MACE-MPA-0 (machine-learned potential) gives orthorhombic chromium niobate (CrNbO4) [Cmmm, orthorhombic] (+2.25% uniaxial deformation along [010], cell otherwise fixed) an E_strain of 5.988 meV per atom and a uniaxial normal stress (compression negative) of 7.217 GPa.

PET-MAD-S 1.6 (machine-learned potential) gives CaIn [Pm-3m] (+2% uniaxial strain along [111]) an E_strain of 2.831 meV per atom and a uniaxial normal stress (compression negative) of 1.532 GPa.

Stillinger-Weber (force field) predicts that trigonal ordered Cd0.5Hg0.5S [P3m1, trigonal] (under biaxial strain of +1.5% in the (0001) plane, other dimensions fixed) has an E_strain of 5.264 meV per atom and a mean in-plane stress σ_∥ (positive = tensile) of 2.192 GPa.

MACE-MPA-0 (machine-learned potential) predicts that tetragonal sodium iron arsenide (NaFeAs) [P4/nmm, tetragonal] (+2.4% (001) biaxial strain) has an E_strain of 6.070 meV per atom and a mean in-plane stress σ_∥ (positive = tensile) of 2.320 GPa.

PET-OMAD-S (machine-learned potential) predicts that trigonal Cd6S3SeTe2 [P3m1, trigonal] (ε_[11-20] = -1.5%, uniaxial) has an E_strain of 0.826 meV per atom and a uniaxial normal stress (compression negative) of -0.621 GPa.

MACE-MPA-0 (machine-learned potential) gives monoclinic ordered PbSe0.875Te0.125 [C2/m, monoclinic] (-2% (100) biaxial strain) an E_strain of 4.592 meV per atom and a mean in-plane stress σ_∥ (positive = tensile) of -1.196 GPa.

rev-vdW-DF2 gives orthorhombic ordered W0.25Mo0.75S1.5Te0.5 [Imm2, orthorhombic] (under biaxial strain of +3% in the (010) plane, other dimensions fixed) an E_strain of 24.20 meV per atom and a mean in-plane stress σ_∥ (positive = tensile) of 6.240 GPa.

PET-OMat-S (machine-learned potential) gives a sheet of MoSeTe (+1.5% biaxial strain in its plane) an E_strain of 4.407 meV per atom and a mean in-plane stress (σ_xx + σ_yy)/2 (negative in compression) of 1.338 N/m.

PET-MAD-S 1.6 (machine-learned potential) predicts that monoclinic TiGeSi [C2/c, monoclinic] (under biaxial strain of +1.6% in the (001) plane, other dimensions fixed) has an E_strain of 5.494 meV per atom and a mean in-plane stress σ_∥ (positive = tensile) of 3.534 GPa.

SevenNet-l3i5 (machine-learned potential) gives rhombohedral ordered AlP0.5As0.5 [R3m, rhombohedral] (under biaxial strain of +1% in the (0001) plane, other dimensions fixed) an E_strain of 2.507 meV per atom and a mean in-plane stress σ_∥ (positive = tensile) of 1.801 GPa.

GFN1-xTB (tight binding) predicts that a sheet of WS2 (+3.2% uniaxial strain in its plane, at right angles to a shortest lattice vector, other dimensions held) has an E_strain of 10.27 meV per atom and a 2D uniaxial stress σ (positive in tension) of 3.330 N/m.

DFT (PBE) predicts that Co2GeSi [P21] (+4.5% uniaxial strain along [100], other dimensions held) has an E_strain of 17.95 meV per atom and a uniaxial normal stress (compression negative) of 10.13 GPa.

PBE+D3(BJ) gives TaWMo2Se8 [Cm] (+1.5% uniaxial strain along [010]) an E_strain of 2.251 meV per atom and a uniaxial normal stress (compression negative) of 2.420 GPa.

CHGNet 0.3.0 (machine-learned potential) predicts that gamma′-TaCo3 (-3% (111) biaxial strain) has an E_strain of 26.28 meV per atom and a mean in-plane stress σ_∥ (positive = tensile) of -12.13 GPa.

EAM (force field) gives monoclinic TaW4 [C2/m, monoclinic] (under biaxial strain of +2.4% in the (001) plane, other dimensions fixed) an E_strain of 35.83 meV per atom and a mean in-plane stress σ_∥ (positive = tensile) of 13.93 GPa.

MACE-MPA-0 (machine-learned potential) gives triclinic potassium orthostannate (K4SnO4) [P-1, triclinic] (-1% (001) biaxial strain) an E_strain of 0.685 meV per atom and a mean in-plane stress σ_∥ (positive = tensile) of -0.521 GPa.

r2SCAN+D3(BJ) gives tetragonal ordered Ga0.5Al0.5P [P-4m2, tetragonal] (ε_[100] = +1.6%, uniaxial) an E_strain of 2.209 meV per atom and a uniaxial normal stress (compression negative) of 2.206 GPa.

DFT (LDA) predicts that orthorhombic HfSnO4 [Cmmm, orthorhombic] (+3% (001) biaxial strain) has an E_strain of 23.31 meV per atom and a mean in-plane stress σ_∥ (positive = tensile) of 9.948 GPa.

PET-OMAD-S (machine-learned potential) gives trigonal ZrVTa2Ti2C6 [P3m1, trigonal] (-1% (0001) biaxial strain) an E_strain of 3.435 meV per atom and a mean in-plane stress σ_∥ (positive = tensile) of -5.324 GPa.

PET-MAD-S 1.6 (machine-learned potential) gives 2H-gallium(III) phosphide (under biaxial strain of -1.5% in the (0001) plane, other dimensions fixed) an E_strain of 6.021 meV per atom and a mean in-plane stress σ_∥ (positive = tensile) of -3.289 GPa.

MACE-MPA-0+D3(BJ) (machine-learned potential) predicts that orthorhombic arsenic(III) chloride (AsCl3) [P212121, orthorhombic] (ε_[001] = -3%, uniaxial) has an E_strain of 0.460 meV per atom and a uniaxial normal stress (compression negative) of -0.213 GPa.

DFT (PBE) predicts that tetragonal ordered Ba0.5Sr0.5NbO3 [P4/mmm, tetragonal] (-0.75% (001) biaxial strain) (remark: doubtful: it includes the strain energy of another functional's geometry) has an E_strain of 8.914 meV per atom.

vdW-DF-cx predicts that rhombohedral ordered CdI1.5Cl0.5 [R-3m, rhombohedral] (-0.8% (0001) biaxial strain) has an E_strain of 0.733 meV per atom and a mean in-plane stress σ_∥ (positive = tensile) of -0.456 GPa.

PET-OMAD-S (machine-learned potential) predicts that Ba2PbSnO6 [P4/mmm] (-0.5% uniaxial strain along [110]) has an E_strain of 0.253 meV per atom and a uniaxial normal stress (compression negative) of -1.103 GPa.

SevenNet-l3i5 (machine-learned potential) predicts that monoclinic ordered AlTa0.5Nb0.5O4 [Cm, monoclinic] (+2.4% (010) biaxial strain) has an E_strain of 13.77 meV per atom and a mean in-plane stress σ_∥ (positive = tensile) of 7.183 GPa.

DFT (LDA) gives a sheet of Hg3AsSe4I (+0.5% biaxial strain in its plane) an E_strain of 0.284 meV per atom and a mean in-plane stress (σ_xx + σ_yy)/2 (negative in compression) of 0.150 N/m.

DFT (PBE) predicts that anatase TiO2 [I41/amd] (+1.5% shear strain between [110] and [001]) has an E_strain of 0.252 meV per atom and a σ_shear of 0.550 GPa.

PET-OMAD-S (machine-learned potential) gives rocksalt tin antimonide [Fm-3m, cubic] (+2% (001) biaxial strain) an E_strain of 8.841 meV per atom and a mean in-plane stress σ_∥ (positive = tensile) of 2.399 GPa.

r2SCAN+D3(BJ) predicts that an atomically thin sheet of Bi2Te2Se (biaxial in-plane strain ε = -1%) has an E_strain of 1.797 meV per atom and a mean in-plane stress (σ_xx + σ_yy)/2 (negative in compression) of -0.866 N/m.

non-SCC DFTB (tight binding) predicts that β-cristobalite silicon dioxide [I-42d, tetragonal] (+1.5% (001) biaxial strain) has an E_strain of 0.780 meV per atom and a mean in-plane stress σ_∥ (positive = tensile) of 0.596 GPa.

DFT (PBE) gives rhombohedral Sb [R-3m] (-1% biaxial strain in the (0001) plane) an E_strain of 2.021 meV per atom and a mean in-plane stress σ_∥ (positive = tensile) of -0.869 GPa.

MACE-MPA-0 (machine-learned potential) gives monoclinic Ni3Sn2Sb2 [Cm, monoclinic] (under biaxial strain of +3% in the (001) plane, other dimensions fixed) an E_strain of 20.47 meV per atom and a mean in-plane stress σ_∥ (positive = tensile) of 5.418 GPa.